Simulation summary

tetragonal Nb₃P (niobium phosphide) in P4₂/n, tetragonal, (110) face; r²SCAN; work function: 3.40 eV
tetragonal intermetallic MnFeGa₂ in P4/mmm, tetragonal, (110) face; r²SCAN; work function: 4.07 eV
tetragonal intermetallic Y₂RhGa₈ in P4/mmm, tetragonal, (112) face; r²SCAN; work function: 4.04 eV
tetragonal intermetallic Sc₂RuGa₈ in P4/mmm, tetragonal, (113) face; r²SCAN; work function: 4.34 eV